formula  space group  theory  result
barium strontium aluminum arsenide Ba2SrAl2As4  C2/m  PET-OMAD-S (machine-learned potential)  average volume per atom 27.4 A^3/atom
ScAg2Zn  Fm-3m  optB88-vdW  elastic constant C44 45.75 GPa; Poisson's ratio (Voigt–Reuss–Hill average) 0.376